Compound & Symmetry & Case & Method & Calculated E_g [eV] \\
\hline
tetragonal RbSrCl2Br (100) surface & P4/mbm & d_slab = 3.8 Å & hybrid DFT (HSE06) & 5.13 \\